First-principles data

Ca2Au3InAl4 in No. 115, Ge dopant on an In site (Ge_In), 1 out of 4 by OFR2 => density of states within about 0.4 eV of the Fermi level 0.394 states/eV per atom